Calculated properties

crystal	symmetry	functional	lowest q = 0 optical phonon frequency ν<sub>opt</sub> (minus sign if imaginary) [1/cm]
Al<sub>2</sub>GaBAs<sub>4</sub>	R3m, rhombohedral	GFN1-xTB (tight binding)	29.10